| crystal | symmetry | functional | result | expt. |
|---|---|---|---|---|
| Mg2Rh4GaSn | #123 | r2SCAN meta-GGA | ρa(300 K) 4.1 micro-ohm cm; resistivity ρc at T = 300 K 4.2 micro-ohm cm | - |
| Ba2TaO4 | #139 | r2SCAN meta-GGA | ρa(300 K) 27 micro-ohm cm; resistivity ρc at T = 300 K 68 micro-ohm cm | - |
| high-temperature LaIr2Si2 | - | r2SCAN meta-GGA | ρa(300 K) 36 micro-ohm cm; resistivity ρc at T = 300 K 140 micro-ohm cm | - |
| Sc4SbTe3 | I4/mmm | PBEsol + SOC | ρa(300 K) 33 micro-ohm cm; resistivity ρc at T = 300 K 53 micro-ohm cm | - |
| YZnSn | #194 | PBEsol + SOC | ρa(300 K) 19 micro-ohm cm; resistivity ρc at T = 300 K 39 micro-ohm cm | - |
| NiCu | #166 | DFT (PBEsol) | ρa(300 K) 8.7 micro-ohm cm; resistivity ρc at T = 300 K 19 micro-ohm cm | - |
| TiSi (titanium monosilicide) | #63 | r2SCAN meta-GGA | ρa(300 K) 17 micro-ohm cm; b-axis resistivity at 300 K 19 micro-ohm cm; resistivity ρc at T = 300 K 15 micro-ohm cm | TiSi (Pnma): resistivity = 63 μΩ cm (298 K); TiSi (orthorhombic, Pnma): resistivity = 63 μΩ cm |
| η-AuSn4 | #68 | PBEsol + SOC | ρa(300 K) 28 micro-ohm cm; b-axis resistivity at 300 K 32 micro-ohm cm; resistivity ρc at T = 300 K 32 micro-ohm cm | - |
| Y2HfN3 | #71 | PBEsol + SOC | ρa(300 K) 15 micro-ohm cm; b-axis resistivity at 300 K 14 micro-ohm cm; resistivity ρc at T = 300 K 15 micro-ohm cm | - |
| Y4Rh9Ge5 | #166 | r2SCAN meta-GGA | ρa(300 K) 110 micro-ohm cm; resistivity ρc at T = 300 K 23 micro-ohm cm | - |
| CaYS2 | #166 | r2SCAN meta-GGA | ρa(300 K) 20 micro-ohm cm; resistivity ρc at T = 300 K 28 micro-ohm cm | - |
| PrCo4B | #191 | DFT (PBEsol) | ρa(300 K) 66 micro-ohm cm; resistivity ρc at T = 300 K 20 micro-ohm cm | - |